Computed values

The A step (close-packed, with a square microfacet) on the (111) surface of Pt [Fm-3m] (unreconstructed, one layer high, from the vicinal (112) surface with terraces 6.4 Å wide) was studied in LDA on rescaled PBEsol geometries (remark: such dipoles came out smaller than the few measured ones), where its dipole moment per step-edge period μ_step (positive for a work function decrease) equals 0.061 D.

Within PBEsol, the step along [011] on the (100) surface of Ni [Fm-3m] (unreconstructed, one layer high, from the vicinal (3 -1 1) surface with terraces 3.7 Å wide) (remark: such dipoles came out smaller than the few measured ones) is found to have a dipole moment per step-edge period μ_step (positive for a work function decrease) of 0.065 D.

Within LDA on rescaled PBEsol geometries, the type A step edge (close-packed, square-microfaceted) on the titanium-terminated (111) face of TiN [Fm-3m] (unreconstructed single-layer step, vicinal (112) surface, terrace width 6.9 Å, most stable edge termination in PBEsol at mid-range chemical potentials, lowest-coordinated atom 3-fold N, excess of 1.3 N atoms per period relative to bulk plus terraces) (remark: such dipoles came out smaller than the few measured ones) is found to have a dipole moment per step-edge period μ_step (positive for a work function decrease) of 0.414 D.

The step running along [-12-10] that results from misorientation towards (0001) on the (10-11) surface of Co [P6_3/mmc] ((20-23) vicinal slab, no reconstruction, step height 1 layer, terrace width 10.0 Å, short first interlayer spacing on the terrace, lowest-energy step-edge termination (PBEsol), minimum coordination number 7 at Co) was studied in RPBE on rescaled PBEsol geometries (remark: such dipoles came out smaller than the few measured ones), where its dipole moment per step-edge period μ_step (positive for a work function decrease) equals 0.121 D.

Within RPBE on rescaled PBEsol geometries, the open ledge with line direction [11-2] on the (111)-oriented surface of CoSi2 (CaF2-type, no reconstruction, vicinal (597) with 13.2 Å wide terraces ending in a complete Si-Co-Si trilayer, step one trilayer high, 2nd-lowest-energy edge (PBEsol, mid-range μ), stoichiometric, minimum edge CN = 5 on Si) (remark: such dipoles came out smaller than the few measured ones) is found to have a dipole moment per step-edge period μ_step (positive for a work function decrease) of 0.464 D.